Computed values

Within DFT (PBEsol), ZrTi2PtSi4 (Pm) is found to have a formation enthalpy of -0.68 eV/atom.
A nanosheet of ordered GeS1.5Te0.5 was studied in DFT (PBEsol) (remark: doubtful), where its work function equals 5.23 eV.
Zr2Mo3WO16 (P1) (+1% biaxial strain in the (001) plane) was studied in r2SCAN meta-GGA, where its strain-induced change in total energy equals 1.336 meV atom⁻¹ and its avg. in-plane stress (+ = tension) equals 1.912 GPa.
Within DFT (PBEsol), MnNi2Al3 (P4/mmm) (remark: not the ground state) is found to have a D_calc of 5.833 g/cc, an average nearest-neighbor distance of 2.488 Å, a lattice parameter along the a axis of 2.802 Å, a c lattice constant of 9.186 Å and an avg. NN distance at the Ni site (8 neighbors) of 2.474 Å.
Within r2SCAN+D3(BJ), C6N4 (P21/c) (+0.8% biaxial strain in the (010) plane) is found to have a m_e* of 1.41 m0.
HfZr2Rh3 (Immm) was studied in DFT (PBEsol), where its atomic volume equals 17.6 Å^3/atom.
GdVO4 (I41/amd) was studied in HSEsol, where its calculated band gap equals 4.36 eV.
Within AK13, Rb2Ag2SnSe4 (C222) is found to have an onset of the high-absorption region (α ≥ 10/μm) of 3.529 eV, a reflectance at 589 nm of 15.04 %, a n at 589 nm of 2.265, an optical constant k at λ = 589 nm of 0.053, a n at 193 nm of 1.678 and an optical constant k at λ = 193 nm of 1.001.